compound  symmetry  case  theory  remark  result
Nb₂CrMnP₂  Pmn2₁  -  MACE-MPA-0 (machine-learned potential)  -  lowest zone-centre optic mode frequency (negative when imaginary) 136.2 cm⁻¹
GaSn  I4̄m2  (100)-oriented surface, 8.3 Å thick layer  LDA  -  density of states within about 0.2 eV of the Fermi energy 0.696 states/eV per atom
TaNbS₃Se  P3m1  -  rev-vdW-DF2  doubtful  density of states within about 0.4 eV of the Fermi energy 0.667 states/eV per atom
CoFe  Cmmm  (100) surface, 5.6 Å film  PBE  -  work function φ 3.43 eV
Ni₂Al₅  C2/m  (100)-oriented surface, 8.9 Å thick layer  LDA  -  work function φ 3.99 eV
SnSi₂Ge₃  I4̄m2  -  PBEsol  -  Hill-averaged shear modulus G_H 45.98 GPa; E_VRH 113.4 GPa; c11 139.8 GPa; c12 23.95 GPa; c13 47.97 GPa
GeSb2S4  R3m  Si substituting for Sb (site 1 of 2), 1 in 8  rVV10  -  unit-cell parameter a 3.882 Å; c-axis lattice parameter 38.55 Å; average of the 6 shortest interatomic distances from the doping site 2.720 Å; per-atom volume change ΔV/V_0 -1.326 %
O'3-NaNiO2  C2/m  (100) surface, 7.5 Å film  LDA  doubtful: it includes the strain energy of another functional's geometry  surface formation energy 1.29 J m-2
Bi₅SbTe₆  P3m1  point defect Va_Te[0] (site 6 of 6), pure-element reservoirs, 36-atom supercell  PBE+D3(BJ)  doubtful  E_form 2.08 eV
Si9C8N  R3m  far pair  optB88-vdW  doubtful: it includes the strain energy of another functional's geometry  pair interaction energy (negative = attractive) -0.054 eV
MoVS4  Pmma  sheet, 2 layers  PBE+D3(BJ)  -  mean NN distance 2.353 Å; height difference Δz between the highest and lowest atoms 8.975 Å; average layer spacing d_avg 5.902 Å
Al₄Sb₃Bi  Pmm2  -  r²SCAN  -  frequency of the highest optical mode at Γ in the computed cell 337.8 cm⁻¹
NaCl-type lithium bromide  -  (001)-oriented surface, 10.8 Å thick layer  PET-OMat-S (machine-learned potential)  -  surface formation energy 0.09 J m-2
AgCuNiSn  Pmn2₁  (100)-oriented surface, 8.9 Å thick layer  PBE  -  surface formation energy 0.81 J m-2
pyrite-type CdS₂  Pa3̄  -  r²SCAN  -  theoretical maximum gap around the Fermi energy 1.583 eV; theoretical energy separation between the highest filled and lowest empty states 1.583 eV
AlB2N3  Cm  neutral Al-on-B antisite, 36-atom cell  PBE0@PBE  -  theoretical maximum gap around the Fermi energy 5.196 eV; theoretical energy separation between the highest filled and lowest empty states 5.196 eV